DFT results

the reaction Si2H6* → SiH3SiH2* + H* on Co/Si-terminated CoSi(100) precovered with 1.3 iPr-amd per nm², 1.56 nm² cell, iPr-amd: N,N'-diisopropylacetamidinate / r2SCAN+rVV10//rev-vdW-DF2 (remark: not checked against measurements; it may split as it lands; the slab's lower magnetic state isn't used) / reaction energy with each species adsorbed separately -0.81 eV
the reaction CH3CH* + O* → CH2CH* + OH* on Ir(100) / r2SCAN+rVV10//rev-vdW-DF2 (remark: not checked against measurements) / reaction energy with each species adsorbed separately -0.68 eV
surface reaction CH₃CH(C)NCHCNC(CH₂)CH₂(ads) + O(ads) → CH₃CH(C)NCHCNC(CH)CH₂(ads) + OH(ads) on Ni(111) / rev-vdW-DF2 (remark: not checked against measurements) / reaction energy with each species adsorbed separately 0.65 eV
hydroxylated α-Al2O3(0001), with 15.3 bridging OH per nm², reaction O-H* + O-SiH2(NEt2)* → (O)2SiH2* + HNEt2 (later ligand exchange; following O-H* + SiH2(NEt2)2 → O-SiH2(NEt2)* + HNEt2; the grafted Si is bonded to one O of the surface), 1.37 nm² cell / HSE06-D3(BJ)//r2SCAN+rVV10 (remark: not checked against measurements) / overall reaction energy to separated products, best site found 0.47 eV
reaction ScI* → Sc* + I* on Sc/Si-terminated ScSi(010) (axes c < a < b) / optB88-vdW//rev-vdW-DF2 (remark: this method puts whole depositions too far uphill) / reaction energy with each species adsorbed separately 0.36 eV
amorphous SiO₂ with a surface OH concentration of 4.1 per nm², reaction O-H* + O-Mn(C5H5)* → (O)2Mn* + CpH (later ligand exchange; following O-H* + MnCp2 → O-Mn(C5H5)* + CpH; the grafted Mn is bonded to one O and one OH of the surface), surface supercell of 1.45 nm² / RPBE//r2SCAN+rVV10 (remark: not checked against measurements; one patch of a glass that a learned potential made) / ΔE_rxn (separated products) 0.29 eV / surface reaction energy excluding product desorption 0.05 eV / product desorption energy 0.23 eV
hydroxylated monoclinic HfO₂ (1̄11) with terminal and bridging OH densities of 2.3 and 2.3 nm⁻² respectively, reaction O-H* + BH3 → O-BH2* + H2 (first ligand exchange), simulation cell of area 1.31 nm² / RPBE//r2SCAN+rVV10 (remark: not checked against measurements; other bonds change too) / net energy change from isolated reactants to isolated products -1.76 eV / E(adsorbed products before desorption) − E(separated reactants) -1.68 eV / gaseous product desorption energy -0.08 eV
reaction dmbd* → CH3C(CH)C(CH2)CH3* + H* on Al/Ru-terminated RuAl(110), dmbd: 2,3-dimethylbutadiene / RPBE//rev-vdW-DF2 (remark: not checked against measurements) / reaction energy with each species adsorbed separately 0.07 eV